Computed values

crystal & system & functional & remark & ΔE$_{mix}$ vs. isostructural 2D WS$_{2}$ and 2D MoS$_{2}$ [meV per atom] \\
\hline
ordered Mo$_{0.5}$W$_{0.5}$S$_{2}$ & isolated sheet & optB86b-vdW & doubtful: it includes the strain energy of another functional's geometry & -2.180 \\